Crystal; Space group; System; Method; Remark; Result; observed
rhombohedral InSe; -; nanosheet, layer number N = 1; HSE06@PBE; -; calculated minimum direct band gap 2.364 eV; bulk InSe (rhombohedral, R3m): smallest direct gap 1.35 eV
orthorhombic ZrPtSi2; #31; -; PBEsol; -; average volume per atom 15.5 Å³ per atom; -
cubic Si5C3; #215; neutral vacant C site (Va_C), C-rich environment, 32 atoms per supercell; r²SCAN+rVV10; doubtful: it includes the strain energy of another functional's geometry; E_f -0.25 eV; -
hexagonal ordered TiSi0.5Ge0.5 (11-20) surface; #187; film 3.5 angstroms in thickness; PBEsol; -; specific surface energy 1.60 J m⁻²; -
orthorhombic ordered Ta0.75Nb0.25C; #65; Mo atom occupying a Ta lattice site (Mo_Ta) (site 2 of 2), substituted fraction x = 1/12; r2SCAN; -; "lattice parameter a 6.311 Å; lattice parameter b 8.922 Å; unit cell dimension c 3.156 Å; avg. dopant–NN distance (6 neighbors) 2.233 Å; change in average atomic volume -0.336 %"; -
monoclinic SnSi3CGe3 (0 1 0) surface; #8; film 9.6 angstroms in thickness; PBE; -; calculated VBM–CBM gap 0.00 eV; -
orthorhombic BaSrNb2O6; #65; -; revTPSS; -; electronic density of states near the Fermi level (within about 0.4 eV) 0.239 states/eV per atom; -
trigonal TaVC (11-20) surface; #156; film 7.6 angstroms in thickness; PW91; doubtful: it includes the strain energy of another functional's geometry; specific surface energy 3.27 J m⁻²; -
rhombohedral InGaPAs; #160; Sn atom occupying a P lattice site (Sn_P) (next to 1 Ga and 3 In), substituted fraction x = 1/8; RPBE; doubtful: the moment doesn't fit the electron count, so bands are partly filled on this k-mesh; "M_tot per cell 0.630 μB; maximum spin magnetic moment on a single atom 0.093 μB"; -
monoclinic P2Se3; #14; nanosheet, layer number N = 1; HSE06; -; E_vac − E_VBM 6.01 eV; -
orthorhombic MgCd2S3 (1 0 0) surface; #31; film 4.1 angstroms in thickness; r2SCAN; -; "average distance from each atom to its closest neighbor 2.414 Å; film thickness measured between the outermost atomic centers 2.505 Å; shortest interatomic distance d_min 2.360 Å"; -
KYC4; C2/m; (010) surface, 5.8 Å film; LDA; -; E_vac − E_VBM 5.72 eV; -
rhombohedral Nb2WMo2 (0001) surface; #166; film 4.6 angstroms in thickness; r2SCAN; doubtful: it includes the strain energy of another functional's geometry; specific surface energy 3.28 J m⁻²; -
trigonal ordered Cd0.5Hg0.5Se; #156; neutral vacant Se site (Va_Se) (next to 1 Cd and 3 Hg), calculated in a cell of 36 atoms; HSE06; -; "calculated widest band gap in the vicinity of the Fermi level 1.320 eV; calculated energy gap between occupied and unoccupied states 1.320 eV"; -
w-BN (11-20) surface; #186; film 8.9 angstroms in thickness; HSE06; -; E_vac − E_VBM 7.52 eV; -
rhombohedral CoAg (11-20) surface; #166; film 8.1 angstroms in thickness; PBE; -; net magnetization 0.88 Bohr magnetons per atom; -
InGaP2; Pmn21; (100) surface, 4.0 Å film; LDA; -; electron affinity χ 3.83 eV; -
trigonal NbWSe2Te2; #156; Sb atom occupying a Te lattice site (Sb_Te) (next to 3 Nb), substituted fraction x = 1/8; vdW-DF; doubtful: it includes the strain energy of another functional's geometry; energy of substitution 1.09 eV; -
tetragonal ZrCuSiAs; #129; neutral Cu antisite on the Si site (Cu_Si), 32-atom supercell, referenced to the pure elements; PBEsol; -; E_f 1.00 eV; -
BaC2N2S2; C2/c; -; HSE06@PBE; -; "calculated widest band gap in the vicinity of the Fermi level 5.099 eV; calculated energy gap between occupied and unoccupied states 5.099 eV"; -
orthorhombic Cd3SSeTe; #44; -; PBE; -; E_form -0.56 eV atom⁻¹; -
orthorhombic CaCl2; Pnnm; (010) surface, 9.6 Å film; MACE-MPA-0+D3(BJ) (machine-learned potential); -; specific surface energy 0.40 J m⁻²; -
tetragonal NbP (1 1 0) surface; #109; film 7.0 angstroms in thickness; PBEsol; -; vacuum work function 3.99 eV; -
monoclinic Ga2AlPAs2; #8; Cd atom occupying an Al lattice site (Cd_Al), (001) biaxial strain ε_∥ = -1% (ordered-cell indexing), 16.7% Cd; PW91; -; "calculated widest band gap in the vicinity of the Fermi level 1.270 eV; calculated energy gap between occupied and unoccupied states 0.000 eV"; -